{"compound": "Rb2MnCl5Br", "space_group": "I4mm, tetragonal", "method": "TASK", "remark": "doubtful", "hole mass (harmonic mean over directions) [m_e]": 1.469}
{"compound": "CuAgZnTiS4", "space_group": "I-4, tetragonal", "method": "DFT-LDA", "electron effective mass [electron masses]": 1.28}